1. RuB (P63/mmc), (10-10) surface, 12.3 Å film: vdW-DF-C09 density of states within about 0.2 eV of the Fermi level 0.421 states/eV per atom
2. Co2Ag2Cu, (001) thin film, film thickness ~11 Å, plane indexed on the ordered lattice, Ni replacing the outermost Ag atoms: HSE06 hybrid DFT density of states within about 0.2 eV of the Fermi level 0.285 states/eV per atom, spin polarisation near the Fermi level -14.73 %, largest spin moment on one atom 2.046 μB
3. (001) Ni3P surface (Cmcm), t_film = 6.6 Å: r²SCAN+rVV10 density of states within about 0.2 eV of the Fermi level 0.686 states/eV per atom
4. V4AgGaC2 (P-6m2), (11-20) surface, 4.3 Å film: HSE06 hybrid DFT density of states within about 0.2 eV of the Fermi level 0.427 states/eV per atom